Simulation summary

At the r²SCAN level, Sr2Cu2CoO2Se2 (space group I4/mmm) shows a K_0 of 84 GPa.
At the r²SCAN level, Mn2RaSb2 (space group P-3m1, No. 164) shows a K_0 of 41 GPa.
At the r²SCAN+rVV10 level, LaBi3S6 (space group P21/m) shows a K_0 of 53 GPa.
At the r²SCAN+U level, Ni2Ge3O8 (space group Cmce) shows a K_0 of 174 GPa.